First-principles data

[r2SCAN meta-GGA] AlPd7 (Fm-3m), neutral vacant Pd site (Va_Pd) (next to 2 Al and 10 Pd), 32-atom supercell, Al-rich conditions: ΔEf = 0.93 eV
[DFT-LDA] Mg6S5Se(010) slab (C2/m), 11.1 Å slab: calculated band gap Eg = 1.51 eV